Calculated properties

[DFT (r2SCAN)] MgLi₂I₄ in #65, Te substitutional on I (5-fold site), 1 in every 16 substituted: M_tot per cell = 1 Bohr magnetons, maximum spin magnetic moment on a single atom = 0.489 Bohr magnetons
[PBEsol+SOC] Sn₂CaS₅ in #59, neutral Ca vacancy, simulation box of 32 atoms: M_tot per cell = 1.998 Bohr magnetons, maximum spin magnetic moment on a single atom = 0.282 Bohr magnetons, largest orbital moment magnitude on any atom = 0.007 Bohr magnetons
[DFT (r2SCAN)] tetragonal perovskite strontium hafnate, In substitutional on Sr, 1 in every 8 substituted: M_tot per cell = 1 Bohr magnetons, maximum spin magnetic moment on a single atom = 0.316 Bohr magnetons
[DFT (PBEsol)] AgLa₃O₆ in #10, Ra substitutional on La (6-fold site), 1 in every 12 substituted (remark: doubtful: the moment doesn't fit the electron count, so bands are partly filled on this k-mesh): M_tot per cell = 0.807 Bohr magnetons, maximum spin magnetic moment on a single atom = 0.084 Bohr magnetons
[DFT (PBEsol)] TiSiC2 in R3m, V substituting for Ti (site 2 of 2), 1 in 8 (remark: doubtful): M_tot per cell = 0.245 Bohr magnetons, maximum spin magnetic moment on a single atom = 0.036 Bohr magnetons
[DFT (LDA)] ferric arsenate (FeAsO₄) in #5, Sn substitutional on Fe, 1 in every 4 substituted (remark: doubtful: the moment doesn't fit the electron count, so bands are partly filled on this k-mesh): M_tot per cell = 4.68 Bohr magnetons, maximum spin magnetic moment on a single atom = 3.925 Bohr magnetons
[TPSS] InAl3P4 in R3m, Ti substituting for In, 1 in 4: M_tot per cell = 1 Bohr magnetons, maximum spin magnetic moment on a single atom = 0.730 Bohr magnetons
[SCAN+rVV10] Pb3Hf2SnO9 in P3m1, neutral Hf vacancy (site 1 of 2), 30-atom cell (remark: doubtful: the moment doesn't fit the electron count, so bands are partly filled on this k-mesh): M_tot per cell = 3.132 Bohr magnetons, maximum spin magnetic moment on a single atom = 0.879 Bohr magnetons